Si(100)-(2×1) surface with one NH2 and one H per dimer and all NH2 groups aligned on one side of the row, reaction NH2* + BuSH → SBu* + NH3 (BuSH = butanethiol), 1.18 nm² surface unit cell by r²SCAN+rVV10 (remark: this method missed its lab check on barriers) => surface reaction barrier starting from the adsorbed state 0.51 eV, energy of the transition state with respect to the separated reactants -0.03 eV